Computed values

Task: estimate the r2SCAN on r2SCAN+rVV10 geometries result for an O atom (in Cl3H2HfO3Ti; bonded to H and Hf; accepting an H bond from O) of the adsorbed product of the step Hf-O-H* + TiCl4 → Hf-O-TiCl3* + HCl (earlier: HfCl4 binds at O-H and loses Cl as HCl, then H2O replaces the grafted group's Cl with OH, releasing HCl (three times)) on α-cristobalite SiO2(101) with 4.9 single silanols per nm² (coverage 0.61 per nm²) (remark: the product may have lower forms).
Answer: Bader atomic charge q(O) in the electronic ground state -1.28 e, Bader charge on O in the core-hole state, including the charge of the hole -0.85 e and ΔN_Bader of the adsorbate (core-hole state minus ground state, overestimates charge transfer) 0.16

Task: estimate the HSE06 on r2SCAN geometries result for an O atom (bonded to 1 In, 1 Ga and 2 Zn at 1.89 to 2.17 Å) in melt-quenched amorphous InGaZnO4 (quench rate 270 K/ps) (defect-free quenched configuration #6) (remark: such values missed their lab check; a learned potential made the glass).
Answer: ¹⁷O NMR quadrupolar coupling parameter C_Q 1.93 MHz